First-principles data

Calculations on an O atom (bonded to 2 In and 2 Zn; to 2 In and 1 Zn without the defect; 2.37 Å from the defect) at interstitial H (charge -1; as H on metal; nearest metals In at 1.8 Å, In at 1.9 Å, Zn at 2.6 Å, Ga at 2.8 Å and In at 3.4 Å) in low-density a-InGaZnO₄ (ρ = 5.24 g/cm³) with r²SCAN (remark: not checked against measurements; a learned potential made the glass; usually not the lowest form at this charge; includes a lasting rearrangement of the glass; without the cell's charged background, about 0.2 eV higher per unit of positive charge; with the core hole its sign may differ) yield an initial-state O 1s binding-energy shift (relative to its element's mean in the defect-free film) of -0.20 eV and an initial-state O 1s binding-energy shift (relative to the same atom without the defect) of 0.03 eV.